DFT results

Task: estimate the r2SCAN+rVV10 result for BaCaBi [I4/mmm].
Answer: volume 38.9 Å³/atom